Calculated properties

compound; space group; method; result
orthorhombic Sc2NiPt2; Immm, No. 71; DFT-r2SCAN; "imaginary dielectric function ε2 (interband only) at 3 eV 13; imaginary dielectric function ε2 (interband only) at 5 eV 8.5"
tetragonal C8H8Cl2CoN4; I4_122, No. 98; r²SCAN+rVV10; "per-atom electron population of the occupied H(1s) states 0.6; centre of gravity of the occupied H 1s states with respect to the top of the valence band -6.70 eV; per-atom electron population of the occupied Cl(3p) states 5.7; centre of gravity of the occupied Cl 3p states with respect to the top of the valence band -1.95 eV"
plumboselite (Pb3O2(SeO3)); Cmc21; r²SCAN+rVV10; "electron effective mass parallel to the layers 1.1 mₑ; electron DOS mass mde 2.4 mₑ; effective DOS Nc (T = 300 K) 9.3e+19 per cm³; ΔE to next CB 0.01 eV; hole mass 2.0 mₑ; in-plane hole effective mass m*h,∥ 4.0 mₑ"
cubic Rb2PbPdF6; Fm-3m, No. 225; DFT-HSE06; theoretical minimum direct band gap 3.21 eV
triclinic Cd(C4H3N2Cl)2(SCN)2; P-1, No. 2; r²SCAN+rVV10; "per-atom electron population of the occupied H(1s) states 0.6; centre of gravity of the occupied H 1s states with respect to the top of the valence band -6.21 eV; per-atom electron population of the occupied S(3p) states 4.3; centre of gravity of the occupied S 3p states with respect to the top of the valence band -1.80 eV; per-atom electron population of the occupied Cl(3p) states 5.0; centre of gravity of the occupied Cl 3p states with respect to the top of the valence band -3.34 eV"
hexagonal Zr5Si3B; P6_3/mcm, No. 193; DFT-r2SCAN; mean atomic volume 17.5 Å³/atom
cubic CrRh3S4; P-43m, No. 215; DFT-r2SCAN; "reflectance (λ = 450 nm) 47 %; reflectance (λ = 550 nm) 56 %; reflectance (λ = 633 nm) 49 %; reflectance (λ = 650 nm) 47 %"
Y2ScRhGa3Sn2; Amm2; DFT-r2SCAN; "elastic shear modulus 47.2 GPa; elastic modulus 118 GPa; lateral contraction ratio ν 0.25; crystallographic density Dx 6.79 g/cm3; hydrostatic bulk modulus 78.6 GPa; universal anisotropy factor AU 0.72"
hexagonal CmCd3P3; P6_3/mmc, No. 194; DFT-r2SCAN; "effective hole mass parallel to the ab plane 0.37 mₑ; effective mass of holes in the c direction 1.6 mₑ"
tetragonal Sc5Sb4As; I4/mmm, No. 139; DFT-r2SCAN; mean atomic volume 24.5 Å³/atom
Ta2Rh2InSb; I-42d; DFT-r2SCAN; electron effective mass m* 0.39 mₑ
Ba3Zn4Ga4; Immm; DFT-r2SCAN; "mean net atomic charge of Ba from Bader analysis 1.21 e; mean net atomic charge of Zn from Bader analysis -0.29 e; mean net atomic charge of Ga from Bader analysis -0.62 e"